compound, space group, case, functional, result
La2YNi2B2N3, I4/mmm, "(100) surface, 5.5 Å film", r2SCAN, mean distance to the nearest neighbour 1.927 Å; distance between the film's outermost nuclei 3.716 Å; shortest distance between two atoms 1.364 Å
MgSc4Ag5, "P4/mmm, tetragonal", "(101) facet, 9.8 Å film", r2SCAN, mean distance to the nearest neighbour 2.873 Å; distance between the film's outermost nuclei 9.157 Å; shortest distance between two atoms 2.820 Å
CsLiCdO2, "P-1, triclinic", "(010) facet, 22.5 Å film", HSE06, mean distance to the nearest neighbour 2.242 Å; distance between the film's outermost nuclei 21.16 Å; shortest distance between two atoms 1.913 Å
Ti3Mo3Ge2Si, "P-62m, hexagonal", "(10-10) facet, 6.0 Å film", r2SCAN, mean distance to the nearest neighbour 2.508 Å; distance between the film's outermost nuclei 4.248 Å; shortest distance between two atoms 2.430 Å
HfZrSe3Te, "C2/m, monoclinic", "2D slab, 1 layer", HSE06+D3, mean distance to the nearest neighbour 2.703 Å; height between the outermost atoms 3.711 Å; lattice constant a 7.629 Å; lattice constant b 13.20 Å
YScPd2Ga2, "P-3m1, trigonal", "(11-20) facet, 8.8 Å film", r2SCAN, mean distance to the nearest neighbour 2.657 Å; distance between the film's outermost nuclei 6.896 Å; shortest distance between two atoms 2.519 Å
La4AuBr5, "C2/m, monoclinic", "(010) facet, 4.1 Å film", r2SCAN, mean distance to the nearest neighbour 2.886 Å; distance between the film's outermost nuclei 2.906 Å; shortest distance between two atoms 2.770 Å
D022 MoNi3, "I4/mmm, tetragonal", "(100) facet, 5.3 Å film", r2SCAN, mean distance to the nearest neighbour 2.451 Å; distance between the film's outermost nuclei 3.550 Å; shortest distance between two atoms 2.433 Å